Relaxed structures from a DFT study of Si substituting for Hf at the (011) twin boundary in monoclinic HfO2

They can include metastable forms and reference structures, such as a clean host or a free molecule. Learned potentials proposed many of the starting structures, and made any amorphous part.

A periodic cell (Hf107O216Si), relaxed in r2SCAN:
324
Lattice="9.3556 -7.3571 0 5.9847 7.3571 0 -0.0218 0.1695 32.8333" pbc="T T T"
Hf 9.834 -6.652 0.03
O 9.144 -4.544 0.014
Hf 5.592 0.705 0.03
Hf 10.705 0.705 0.03
O 4.902 2.813 0.014
O 10.015 2.813 0.015
Hf 5.143 -2.515 0.212
Hf 10.256 -2.515 0.212
Hf 6.015 4.842 0.212
O 2.206 1.287 0.878
O 7.319 1.287 0.878
O 12.433 1.286 0.877
O 6.123 -1.021 1.253
O 11.237 -1.021 1.251
O 6.995 6.337 1.252
Hf 7.592 -4.433 1.523
Hf 3.351 2.924 1.523
Hf 8.464 2.924 1.523
O 3.52 -2.506 1.76
O 8.633 -2.507 1.759
O 4.391 4.85 1.759
O 8.73 -6.29 1.927
Hf 2.877 -0.473 1.911
Hf 7.989 -0.473 1.911
Hf 13.103 -0.473 1.91
O 4.488 1.068 1.928
O 9.601 1.067 1.928
O 5.817 -3.547 2.032
O 10.93 -3.548 2.031
O 6.689 3.81 2.032
O 1.797 0.29 3.476
O 6.909 0.291 3.476
O 12.022 0.29 3.475
O 8.219 -4.371 3.556
Hf 4.708 -2.879 3.616
Hf 9.822 -2.879 3.615
O 3.978 2.986 3.556
O 9.09 2.986 3.556
Hf 5.58 4.478 3.617
O 4.042 -0.842 3.713
O 9.155 -0.842 3.713
O 14.269 -0.843 3.712
Hf 9.362 -6.24 3.98
Hf 5.119 1.118 3.983
Hf 10.232 1.116 3.981
O 6.446 -2.288 4.529
O 11.562 -2.289 4.526
O 7.319 5.069 4.53
O 10.504 -4.644 4.595
O 6.262 2.714 4.597
O 11.374 2.712 4.596
Hf 2.469 -0.715 5.223
Hf 7.58 -0.715 5.223
Hf 12.695 -0.716 5.221
Hf 7.153 -4.087 5.485
O 3.55 1.227 5.476
O 8.664 1.228 5.475
O 13.776 1.224 5.472
Hf 2.914 3.272 5.487
Hf 8.027 3.273 5.488
O 3.609 -2.6 5.6
O 8.72 -2.601 5.597
O 4.48 4.757 5.6
O 0.706 0.168 5.785
O 5.82 0.171 5.789
O 10.931 0.166 5.784
O 6.008 -3.439 7.063
O 11.125 -3.44 7.06
O 6.882 3.915 7.067
O 3.109 -0.672 7.251
O 8.219 -0.667 7.251
O 13.335 -0.672 7.251
Hf 8.916 -6.545 7.354
O 8.274 -4.501 7.368
Hf 4.673 0.814 7.361
Hf 9.786 0.814 7.355
O 4.041 2.859 7.378
O 9.152 2.863 7.375
Hf 4.248 -2.555 7.624
Hf 9.359 -2.56 7.616
Hf 5.12 4.803 7.625
O 1.329 1.367 8.247
O 11.556 1.368 8.242
O 5.382 -0.983 8.327
O 10.49 -0.987 8.322
O 6.434 1.378 8.262
O 6.255 6.376 8.325
Hf 6.706 -4.394 8.857
Hf 2.466 2.964 8.862
Hf 7.584 2.97 8.864
O 7.786 -2.424 9.13
O 12.903 -2.435 9.131
O 8.662 4.94 9.148
Hf 2.01 -0.385 9.232
Hf 7.12 -0.387 9.231
Hf 12.23 -0.4 9.226
O 3.612 1.092 9.298
O 8.722 1.109 9.291
O 13.838 1.093 9.292
O 4.916 -3.568 9.377
O 10.015 -3.59 9.354
O 5.806 3.813 9.387
O 0.918 0.286 10.835
O 6.01 0.284 10.828
O 11.13 0.305 10.802
O 7.338 -4.338 10.905
Hf 3.843 -2.79 10.937
Hf 8.961 -2.783 10.912
O 3.103 3.005 10.909
O 8.207 3.025 10.928
Hf 4.702 4.549 10.935
O 3.192 -0.75 11.123
O 8.312 -0.754 11.082
O 13.426 -0.775 11.09
Hf 8.482 -6.2 11.314
Hf 4.239 1.164 11.344
Hf 9.346 1.169 11.322
O 10.848 -2.244 11.491
O 5.691 -2.237 11.6
O 6.547 5.118 11.671
O 9.608 -4.543 11.976
O 5.387 2.798 11.979
O 10.484 2.818 11.994
Hf 11.777 -0.767 12.599
Hf 6.672 -0.738 12.644
Hf 1.588 -0.753 12.661
Hf 6.264 -3.99 12.781
Hf 11.337 -3.967 12.807
O 7.953 -2.574 12.82
O 13.06 -2.631 12.85
O 7.806 1.263 12.841
O 12.922 1.273 12.806
Hf 7.119 3.366 12.82
O 2.721 1.358 12.9
O 8.836 4.787 12.857
O 9.306 -7.044 13.176
O 5.052 0.347 13.215
O 10.187 0.35 13.158
O 10.624 -2.247 13.906
O 5.633 -2.271 14.08
O 6.501 5.074 14.176
Hf 8.142 -6.307 14.604
O 7.387 -4.353 14.596
Hf 3.752 -2.694 14.648
Hf 8.833 -2.686 14.624
O 12.874 -0.686 14.617
Hf 9.08 1.089 14.629
O 8.235 3.006 14.61
O 2.737 -0.653 14.731
O 7.843 -0.698 14.69
Hf 3.943 1.224 14.667
Hf 4.581 4.659 14.666
O 9.861 -4.645 14.84
O 2.907 3.156 14.835
O 5.53 2.79 14.865
O 10.734 2.791 14.907
O 9.297 -7.167 16.074
Si 10.958 -4.451 16.113
O 10.221 0.161 16.073
O 5.032 0.303 16.123
Hf 6.201 -4.193 16.367
O 7.792 -2.677 16.421
Hf 7.096 3.189 16.403
O 8.71 4.661 16.428
O 13.18 -2.472 16.483
O 7.867 1.202 16.507
O 12.937 1.172 16.5
O 2.572 1.44 16.47
O 10.63 -2.739 16.612
Hf 1.633 -0.795 16.616
Hf 6.723 -0.77 16.628
Hf 11.937 -0.836 16.617
O 5.333 -2.366 16.91
O 6.368 4.995 17.107
O 9.814 -4.796 17.382
O 5.551 2.618 17.596
O 10.67 2.567 17.638
Hf 9.433 0.993 17.943
Hf 8.544 -6.321 17.954
Hf 4.248 1.131 17.97
O 8.306 -0.901 18.12
O 3.181 -0.812 18.128
Hf 9.037 -2.938 18.18
Hf 3.819 -2.9 18.276
O 13.432 -0.791 18.251
Hf 4.709 4.467 18.316
O 7.498 -4.358 18.35
O 8.265 3.001 18.365
O 11.003 -0.282 18.451
O 0.85 -0.015 18.479
O 5.94 -0.048 18.468
O 3.278 2.994 18.505
O 10.242 -3.3 19.757
O 5.146 -3.241 19.784
O 6.008 4.091 19.847
O 8.748 1.008 19.942
Hf 7.171 -0.433 20.041
O 3.65 1 20.003
O 13.872 1.077 19.987
O 7.875 -2.439 20.137
Hf 2.064 -0.407 20.059
Hf 12.301 -0.405 20.071
O 8.742 4.936 20.142
O 12.977 -2.41 20.202
Hf 6.765 -4.373 20.368
Hf 2.526 2.966 20.4
Hf 7.608 2.956 20.377
O 11.47 1.427 20.733
O 1.281 1.42 20.823
O 6.39 1.406 20.811
O 5.546 -0.966 21.187
O 10.649 -0.96 21.173
O 6.404 6.413 21.175
Hf 4.31 -2.511 21.617
Hf 9.418 -2.505 21.606
Hf 5.191 4.86 21.639
O 8.32 -4.45 21.847
O 9.19 2.889 21.822
Hf 8.985 -6.476 21.931
Hf 4.739 0.86 21.931
Hf 9.851 0.864 21.908
O 4.086 2.893 21.864
O 3.177 -0.607 22.046
O 8.289 -0.591 22.027
O 13.402 -0.57 22.042
O 5.951 -3.62 22.192
O 11.066 -3.577 22.209
O 6.836 3.759 22.214
O 0.862 0.467 23.491
O 5.979 0.471 23.489
O 11.094 0.484 23.469
O 3.643 -2.554 23.649
O 8.752 -2.535 23.641
O 4.509 4.825 23.658
O 7.858 -6.017 23.847
Hf 7.191 -3.994 23.756
O 3.608 1.329 23.849
O 8.726 1.332 23.837
Hf 2.947 3.363 23.76
Hf 8.062 3.355 23.761
Hf 2.505 -0.63 24.064
Hf 7.621 -0.626 24.055
Hf 12.731 -0.62 24.062
O 6.387 -2.173 24.496
O 11.505 -2.168 24.511
O 7.263 5.181 24.512
O 10.666 -4.544 24.9
O 6.426 2.811 24.908
O 11.54 2.812 24.902
Hf 9.427 -6.094 25.306
Hf 5.183 1.261 25.304
Hf 10.295 1.264 25.299
O 4.068 -0.699 25.523
O 9.182 -0.694 25.519
O 14.294 -0.691 25.526
Hf 4.745 -2.711 25.622
Hf 9.858 -2.707 25.622
Hf 5.615 4.649 25.626
O 8.286 -4.161 25.714
O 4.043 3.192 25.715
O 9.159 3.188 25.717
O 1.682 0.123 25.894
O 6.796 0.119 25.889
O 11.908 0.129 25.885
O 5.976 -2.99 27.215
O 11.087 -2.993 27.216
O 6.846 4.366 27.219
O 8.775 -6.129 27.312
O 4.533 1.223 27.311
O 9.647 1.223 27.308
Hf 2.976 -0.219 27.415
Hf 8.09 -0.217 27.413
Hf 13.203 -0.216 27.414
O 3.601 -2.271 27.52
O 8.715 -2.267 27.518
O 4.472 5.089 27.519
Hf 7.604 -4.16 27.723
Hf 3.361 3.196 27.724
Hf 8.475 3.196 27.725
O 2.146 1.627 28.087
O 7.258 1.627 28.085
O 12.371 1.629 28.084
O 1.532 -0.753 28.876
O 6.645 -0.753 28.874
O 11.757 -0.753 28.87
Hf 5.121 -2.339 29.078
Hf 10.234 -2.338 29.079
Hf 5.993 5.018 29.08
O 9.147 -4.313 29.182
O 4.149 -0.439 29.236
O 9.262 -0.438 29.236
O 14.375 -0.437 29.234
O 4.904 3.043 29.181
O 10.018 3.042 29.181
Hf 9.921 -6.28 29.313
Hf 5.679 1.076 29.313
Hf 10.792 1.076 29.312
O 6.751 -3.406 29.592
O 11.864 -3.405 29.592
O 7.622 3.951 29.594
O 1.95 1.446 30.843
O 7.063 1.446 30.842
O 12.177 1.446 30.84
O 3.979 -2.422 30.975
O 9.092 -2.421 30.975
Hf 2.965 -0.421 30.991
Hf 8.078 -0.421 30.991
Hf 13.192 -0.421 30.991
O 4.85 4.936 30.975
O 8.686 -6.138 31.056
Hf 7.881 -4.219 31.069
O 4.443 1.22 31.056
O 9.557 1.22 31.057
Hf 3.639 3.139 31.069
Hf 8.753 3.139 31.07
O 6.204 -0.856 31.621
O 11.318 -0.856 31.619
O 7.075 6.501 31.621
O 6.745 -3.437 32.503
O 11.859 -3.437 32.503
O 7.617 3.92 32.504
O 3.825 -0.528 32.82
O 8.938 -0.528 32.82
O 14.052 -0.528 32.82

A periodic cell (Hf107O216Si), relaxed in r2SCAN:
324
Lattice="9.3556 -7.3571 0 5.9847 7.3571 0 -0.0218 0.1695 32.8333" pbc="T T T"
O 9.29 -3.311 0.359
O 5.048 4.046 0.358
O 10.162 4.046 0.359
Hf 10.336 -5.165 0.508
O 1.985 0.193 0.475
O 7.098 0.193 0.475
O 12.212 0.193 0.475
Hf 6.094 2.192 0.508
Hf 11.207 2.192 0.508
O 6.683 -3.523 0.566
O 11.796 -3.523 0.566
Hf 5.894 -1.596 0.568
Hf 11.007 -1.597 0.569
O 7.554 3.834 0.566
Hf 6.765 5.761 0.568
O 8.462 -5.612 1.129
O 4.219 1.745 1.127
O 9.333 1.745 1.127
O 4.78 -0.823 2.017
O 9.893 -0.824 2.018
O 5.651 6.534 2.017
O 7.159 -1.76 2.348
O 12.271 -1.76 2.348
O 1.86 2.083 2.328
O 6.974 2.083 2.328
O 12.087 2.083 2.328
O 8.03 5.597 2.347
Hf 7.853 -3.867 2.358
Hf 3.611 3.49 2.358
Hf 8.725 3.491 2.358
Hf 3.159 0.27 2.553
Hf 8.273 0.271 2.555
Hf 13.385 0.269 2.555
O 4.468 -3.287 3.22
O 9.58 -3.287 3.221
O 5.339 4.069 3.218
O 8.389 -5.593 3.59
O 4.147 1.765 3.589
O 9.261 1.766 3.589
Hf 5.623 -1.653 3.863
Hf 10.735 -1.653 3.864
Hf 6.493 5.703 3.863
O 1.546 0.274 4.104
O 6.66 0.275 4.106
O 11.774 0.276 4.107
Hf 10.257 -5.051 4.251
O 6.754 -3.51 4.271
O 11.867 -3.509 4.269
Hf 6.017 2.308 4.252
Hf 11.13 2.308 4.253
O 7.626 3.848 4.269
O 3.849 -0.761 4.373
O 8.964 -0.758 4.379
O 14.075 -0.763 4.376
O 9.19 -4.297 5.823
O 4.951 3.061 5.822
O 10.062 3.057 5.825
O 6.267 -1.592 5.899
O 11.376 -1.591 5.9
O 7.137 5.764 5.9
Hf 2.754 -0.101 5.96
Hf 7.865 -0.101 5.965
Hf 12.979 -0.102 5.964
O 2.085 1.934 6.057
O 7.202 1.935 6.06
O 12.311 1.935 6.062
Hf 7.405 -3.464 6.323
Hf 3.162 3.893 6.317
Hf 8.278 3.898 6.324
O 3.447 -1.866 6.927
O 8.555 -1.87 6.931
O 13.667 -1.871 6.933
O 4.496 0.487 6.884
O 9.597 0.49 6.905
O 14.72 0.486 6.885
Hf 9.878 -5.3 7.57
Hf 5.639 2.056 7.57
Hf 10.75 2.058 7.574
O 5.848 -3.357 7.829
O 10.961 -3.361 7.814
Hf 5.214 -1.314 7.829
Hf 10.32 -1.319 7.831
O 6.716 3.992 7.822
Hf 6.079 6.037 7.83
O 1.66 0.168 7.949
O 6.776 0.172 7.957
O 11.883 0.169 7.952
O 8.125 -4.401 8.136
O 3.879 2.949 8.128
O 9.009 2.983 8.139
O 4.08 -0.709 9.415
O 9.164 -0.732 9.429
O 14.294 -0.697 9.409
O 10.536 -5.248 9.602
O 6.285 2.087 9.606
O 11.402 2.095 9.609
Hf 6.985 -3.78 9.71
Hf 12.109 -3.78 9.699
O 6.365 -1.729 9.735
O 11.459 -1.737 9.713
Hf 7.858 3.571 9.715
O 7.218 5.615 9.728
Hf 2.318 0.203 9.966
Hf 7.424 0.215 9.991
Hf 12.545 0.197 9.975
O 8.732 -3.213 10.64
O 8.595 1.77 10.607
O 4.511 4.114 10.615
O 7.703 -5.586 10.656
O 3.459 1.774 10.657
O 9.584 4.142 10.702
Hf 4.811 -1.615 11.22
Hf 9.895 -1.624 11.201
Hf 5.646 5.709 11.206
O 0.752 0.32 11.465
O 5.887 0.306 11.505
O 10.96 0.298 11.495
Hf 9.442 -5 11.575
O 5.917 -3.465 11.635
Hf 5.208 2.329 11.587
Hf 10.319 2.364 11.578
O 11.038 -3.455 11.655
O 3.026 -0.772 11.71
O 13.215 -0.815 11.717
O 6.792 3.813 11.653
O 8.19 -0.699 11.812
O 8.328 -4.378 13.153
O 9.117 2.711 13.226
O 4.106 3.004 13.17
O 6.314 5.768 13.237
O 5.552 -1.572 13.316
Hf 1.926 -0.053 13.26
Hf 12.155 0.006 13.298
O 11.546 2.024 13.323
O 10.656 -5.383 13.408
O 10.457 -1.572 13.398
Hf 7.086 -0.09 13.398
O 6.399 1.92 13.476
Hf 6.573 -3.503 13.682
Hf 11.703 -3.471 13.65
Hf 7.445 3.858 13.684
O 3.803 0.483 13.935
O 14.039 0.499 13.905
O 2.637 -1.859 14.223
O 12.8 -1.798 14.306
O 7.883 -1.944 14.37
O 8.926 0.147 14.486
Si 9.458 -1.57 14.82
Hf 8.992 -5.371 14.994
O 10.046 -3.35 15.043
Hf 4.731 1.984 15.013
O 4.996 -3.361 15.145
Hf 4.314 -1.23 15.143
Hf 9.846 1.936 15.141
O 5.86 4.02 15.114
Hf 5.217 6.127 15.065
O 0.964 0.147 15.185
O 11.368 0.434 15.165
O 6.076 0.156 15.268
O 7.366 -4.299 15.549
O 3.084 3.098 15.518
O 8.23 3.154 15.544
O 10.201 -1.458 16.425
O 13.918 0.437 16.405
O 3.627 0.517 16.382
Hf 11.273 -3.369 16.888
O 8.763 1.041 16.948
O 6.128 5.765 16.941
O 10.071 -5.247 17.007
Hf 6.193 -3.434 16.964
O 5.254 -1.588 16.958
Hf 1.767 0.099 17.039
Hf 12.003 0.113 16.97
O 5.793 2.135 17.027
Hf 7.038 3.912 16.962
Hf 6.935 0.208 17.089
O 11.046 2.122 17.082
O 2.65 -1.766 17.225
O 12.731 -1.801 17.291
O 7.697 -1.671 17.331
O 7.352 -4.241 18.416
O 3.036 3.086 18.388
O 8.132 3.146 18.472
O 10.068 -3.269 18.723
Hf 4.145 -1.415 18.716
Hf 9.17 -1.407 18.684
O 10.778 -0.03 18.686
Hf 4.979 5.947 18.715
O 4.922 -3.366 18.824
O 0.551 0.087 18.766
O 5.69 0.129 18.769
Hf 9.707 1.936 18.797
Hf 8.922 -5.377 18.913
Hf 4.66 2.028 18.943
O 5.751 3.991 18.854
O 3.166 0.43 19.122
O 13.391 0.433 19.12
O 8.321 0.4 19.341
O 7.685 -1.985 20.007
O 12.811 -1.962 19.981
O 8.541 5.42 19.959
Hf 6.438 -3.558 20.276
Hf 11.56 -3.506 20.259
Hf 7.326 3.843 20.305
O 10.443 -5.393 20.44
O 11.297 1.894 20.426
O 6.191 1.941 20.518
Hf 1.726 -0.106 20.593
Hf 6.821 -0.123 20.649
Hf 11.916 -0.116 20.575
O 5.259 -1.554 20.7
O 10.396 -1.576 20.718
O 6.14 5.822 20.698
O 8.072 -4.733 20.783
O 3.816 2.661 20.795
O 8.943 2.672 20.784
O 3.027 -0.442 22.127
O 13.238 -0.435 22.115
O 8.125 -0.469 22.165
O 5.766 -3.549 22.282
O 10.891 -3.541 22.294
Hf 10.165 2.366 22.339
O 6.637 3.846 22.315
Hf 9.313 -4.977 22.371
Hf 5.073 2.383 22.385
O 0.648 0.378 22.474
O 5.744 0.36 22.514
O 10.852 0.362 22.483
Hf 4.626 -1.604 22.712
Hf 9.749 -1.603 22.71
Hf 5.491 5.774 22.703
O 8.505 -3.152 23.103
O 4.259 4.218 23.104
O 9.374 4.208 23.102
O 7.687 -5.519 23.514
O 3.442 1.84 23.518
O 8.546 1.84 23.509
Hf 2.208 0.295 23.947
Hf 12.426 0.299 23.936
Hf 7.326 0.292 23.962
O 6.204 -1.68 24.168
O 11.326 -1.669 24.166
O 7.078 5.7 24.165
Hf 6.877 -3.705 24.252
Hf 11.992 -3.697 24.251
Hf 7.751 3.665 24.253
O 10.433 -5.157 24.367
O 6.19 2.206 24.371
O 11.307 2.198 24.366
O 3.841 -0.819 24.537
O 8.962 -0.818 24.549
O 14.072 -0.803 24.529
O 8.134 -4.09 25.809
O 3.892 3.267 25.809
O 9.006 3.265 25.809
O 6.664 0.245 25.988
O 11.78 0.248 25.982
O 1.554 0.251 25.983
Hf 5.101 -1.211 26.082
Hf 10.219 -1.207 26.085
Hf 5.973 6.154 26.076
O 5.769 -3.236 26.177
O 10.884 -3.234 26.174
O 6.643 4.128 26.172
Hf 9.777 -5.191 26.391
Hf 5.532 2.166 26.392
Hf 10.649 2.164 26.389
O 4.304 0.617 26.832
O 9.42 0.618 26.837
O 14.534 0.618 26.833
O 3.475 -1.757 27.233
O 8.592 -1.758 27.239
O 13.702 -1.756 27.227
Hf 7.35 -3.306 27.629
Hf 12.464 -3.306 27.628
Hf 8.221 4.05 27.628
O 1.994 2.093 27.853
O 7.106 2.093 27.852
O 12.221 2.091 27.852
O 6.21 -1.382 28.046
O 11.326 -1.382 28.048
Hf 2.669 0.075 27.954
Hf 7.784 0.074 27.956
Hf 12.897 0.076 27.953
O 7.081 5.977 28.044
O 8.968 -4.441 28.222
O 4.726 2.918 28.222
O 9.84 2.917 28.222
O 3.917 -0.22 29.546
O 9.031 -0.22 29.548
O 14.144 -0.221 29.545
O 6.719 -3.347 29.643
O 11.833 -3.346 29.643
O 7.59 4.012 29.642
Hf 10.275 -4.79 29.741
Hf 6.033 2.567 29.741
Hf 11.146 2.566 29.74
O 1.548 0.514 29.852
O 6.662 0.514 29.852
O 11.775 0.514 29.853
Hf 5.553 -1.381 30.058
Hf 10.668 -1.381 30.059
Hf 6.425 5.977 30.057
O 4.34 -2.949 30.428
O 9.453 -2.949 30.428
O 5.211 4.409 30.428
O 8.826 -5.333 31.187
O 4.583 2.025 31.186
O 9.697 2.025 31.187
Hf 3.085 0.444 31.402
Hf 8.199 0.445 31.403
Hf 13.312 0.444 31.402
O 7.107 -1.535 31.513
O 12.22 -1.535 31.514
O 7.978 5.822 31.513
Hf 7.881 -3.503 31.648
O 2.097 2.346 31.57
O 7.21 2.347 31.57
O 12.324 2.346 31.57
Hf 3.639 3.854 31.648
Hf 8.753 3.855 31.649
O 4.712 -0.626 31.934
O 9.826 -0.626 31.935
O 5.583 6.731 31.934
